* Hf2ZrTiCl16 [P1]: PBE+D3(BJ) ΔH$_{mix}$ relative to HfZrCl$_{8}$ (P$\bar{1}$) and HfTiCl$_{8}$ (P$\bar{1}$) 0.508 meV/atom